Simulation summary

| Crystal | Space group | Functional | Result | experiment |
|---|---|---|---|---|
| w-BN | - | r2SCAN meta-GGA | high-frequency dielectric constant 4.46 | BN (cubic): electronic permittivity = 4.5 (polycrystal, 298 K, hot-pressed compact of crystallites, infrared reflectivity oscillator analysis) |
| NaScSi2O6 | C2/c | r2SCAN meta-GGA | high-frequency dielectric constant 2.95; frequency of the lowest-lying optical mode 100 cm-1; maximum zone-center phonon frequency with LO-TO splitting 1150 cm-1; Reststrahlen band width (Re ε < 0) within 770–1250 cm⁻¹ 51 cm-1 | - |
| ZrHfO4 | P-4m2, no. 115 | r2SCAN meta-GGA | high-frequency dielectric constant 4.90; frequency of the lowest Γ-point optical mode 78 cm-1; maximum zone-center phonon frequency with LO-TO splitting 735 cm-1; mean infrared-active phonon frequency 85 cm-1 | - |
| o-P2O5 | - | r2SCAN meta-GGA | high-frequency dielectric constant 2.48 | - |
| Ruddlesden-Popper Ti2Ca3O7 | - | r2SCAN meta-GGA | high-frequency dielectric constant 4.88; frequency of the lowest Γ-point optical mode 107 cm-1; maximum zone-center phonon frequency with LO-TO splitting 805 cm-1; lowest IR-active phonon frequency 125 cm-1; birefringence Δn at zero frequency 4.96 | - |
| Hf(CN2)2 | Pbcn | r2SCAN meta-GGA | high-frequency dielectric constant 4.11; frequency of the lowest Γ-point optical mode 60 cm-1; maximum zone-center phonon frequency with LO-TO splitting 2312 cm-1 | - |
| PbO | P4/nmm, no. 129 | r2SCAN meta-GGA | high-frequency dielectric constant 5.55; frequency of the lowest Γ-point optical mode 83 cm-1; maximum zone-center phonon frequency with LO-TO splitting 488 cm-1 | - |
| HgPb2S2I2 | C2/m, no. 12 | r2SCAN meta-GGA | high-frequency dielectric constant 7.07 | - |
| Sn4ZrPb2F16 | C2/c, no. 15 | r2SCAN meta-GGA | high-frequency dielectric constant 3.22 | - |
| ZrTiSe4 | P2/c | r2SCAN meta-GGA | high-frequency dielectric constant 15.71 | - |
| Sc2S3 | C2/m | HSE06 hybrid DFT | high-frequency dielectric constant 6.42; frequency of the lowest Γ-point optical mode 128 cm-1; maximum zone-center phonon frequency with LO-TO splitting 407 cm-1 | - |
| NbOI2 | C2, no. 5 | r2SCAN meta-GGA | high-frequency dielectric constant 6.21; frequency of the lowest-lying optical mode 54 cm-1; maximum zone-center phonon frequency with LO-TO splitting 751 cm-1; max. principal BEC of Nb 7.70 e; refractive index for light polarised along the slowest principal axis 2.86 | - |
| VO2(ClO2) | P1 | r2SCAN meta-GGA | high-frequency dielectric constant 4.60 | - |
| TlRbBr4 | I41/a, no. 88 | r2SCAN meta-GGA | high-frequency dielectric constant 3.16; frequency of the lowest Γ-point optical mode 24 cm-1; maximum zone-center phonon frequency with LO-TO splitting 199 cm-1 | - |
| TiO5S | Cc, no. 9 | r2SCAN meta-GGA | high-frequency dielectric constant 3.65 | - |
| nepheline (AlNaSiO4) | - | r2SCAN meta-GGA | high-frequency dielectric constant 2.45 | - |